Simulation summary

r²SCAN+rVV10 predicts that the TlGaTe₂(301) surface (I4/mcm, No. 140) has a surface energy γ of 0.4 J m⁻².
r²SCAN gives CaTa₂Ir₂ (I4/mmm, No. 139) an atomic volume of 21 Å³/atom.
the study of a defect (r²SCAN+rVV10, against HSE06's band edges) predicts that interstitial Li in MgCdZn2Se4 (I-42m) has a formation energy of the defect with the Fermi level at mid-gap, under growth conditions that favour it of 0.09 eV and an interstitial formation energy at mid-gap (elemental reference) of -1.31 eV.
r²SCAN predicts that the HfRh₃B(111) surface (Pm3̄m, No. 221) has a surface energy γ of 2.2 J m⁻².
band alignment in G0W0 (on r²SCAN's bands) predicts that the BeGeAsP(010) surface (Cc, No. 9) has an E_vac − E_VBM at the G0W0 level of 5.98 eV and a G0W0 electron affinity of the most stable surface of 4.40 eV.
r²SCAN predicts that the Mn₁₂Ge₅(141) surface (I4/m, No. 87) (slab: large) has a ΔE_H* (r2SCAN) of -0.73 eV, a ΔE_N* (r2SCAN) of -0.86 eV and an E_ads(H) − E_ads(N) (r2SCAN) of 0.129 eV.
r²SCAN predicts that a Fᵢ center in triclinic Sr₂V₂O₇ has a F–host binding energy for a single guest atom of 0.80 eV, a V(host + one F atom) − V(host) of 12.1 Å3 and a net cell magnetic moment change ΔM for one added F atom of 1 Bohr magnetons.
the study of doping limits (r²SCAN, against HSE06's band edges) predicts that o-MgB₁₂C₂ has a p-type doping limit relative to the valence band maximum of -0.01 eV and a depth of the n-type pinning level below the bottom of the conduction band of 0.59 eV.
band alignment in G0W0 (on r²SCAN's bands) predicts that the YBO₃(110) surface (Cmcm, No. 63) has an E_vac − E_VBM at the G0W0 level of 8.06 eV and an electron affinity χ at the G_0W_0 level of -0.19 eV.
r²SCAN+rVV10 predicts that YCu₃Cr₄O₁₂ (Im3̄, No. 204) has a heat of formation of -2.1 eV atom⁻¹.
r²SCAN gives Mg₃TeSe₂ (Cc, No. 9) a shear modulus G of 16 GPa and a tensile modulus of 43 GPa.
r²SCAN predicts that Y3SiO (Pnma) has a D_calc of 4.96 g cm⁻³, a decomposition energy (negative if stable) of 76 meV/atom, a cohesion energy of 5.61 eV atom⁻¹ and an electronic DOS g(EF) of 0.29 per eV per atom.
rev-vdW-DF2 gives Zr8Mo15O60(SO4) (Cm) a heat of formation of -2.4 eV atom⁻¹.
HSE06 gives PbTiO₄ (Cmmm, No. 65) a computed minimum direct band gap of 2.45 eV and a D_calc of 7.37 g cm⁻³.
a hydrogen-like model (on r²SCAN's band mass) gives a Vac_Ru center in B20 RuSi (remark: a hydrogen-like estimate) an acceptor transition level of the defect above the valence band maximum (HSE06) of 0.01 eV and a depth of the deepest CTL from the closest band edge (HSE06 hybrid functional) of 0.04 eV.
HSE06 predicts that In₂ThSe₃ (P2₁/m, No. 11) has a computed VBM–CBM gap of 1.4 eV.
r²SCAN gives TiWSi (Pnma) an atomic volume of 15 Å³/atom.
QSGW with the vertex gives CuMg2GaSe4 (I-42m) a lowest direct QP bandgap (QSGW incl. vertex correction) of 2.70 eV.
Slack's formula on r²SCAN's elastic constants predicts that PbMg₇Sc₁₆O₃₂ (P4̄3m, No. 215) has a lattice thermal conductivity at 300 K from the Slack model of 3.5 W/mK.
r²SCAN gives B20 CoGe (P2₁3, No. 198) (spin polarisation off) an atomic volume of 12 Å³/atom.
r²SCAN gives Zr₆CO (R32, No. 155) a bulk modulus B0 of 130 GPa.
r²SCAN gives Ca₂Eu₂In₂N (I4₁/amd, No. 141) a D_calc of 5.75 g cm⁻³, a decomposition energy (negative if stable) of 9 meV/atom, a cohesion energy of 3.36 eV atom⁻¹ and an electronic DOS g(EF) of 0.93 per eV per atom.
r²SCAN predicts that ZrTi₇V₁₆O₅₆ (R3̄, No. 148) has a bulk modulus B0 of 21 GPa.
r²SCAN gives RhTi₇(CO₃)₁₆ (P1̄, No. 2) (remark: the magnetic order is undecided) a largest atomic magnetic moment of 0.44 Bohr magnetons, a Js of 0.01 T and an energy gain of the FM state over the most stable alternative spin configuration of 0.0 meV per magnetic atom.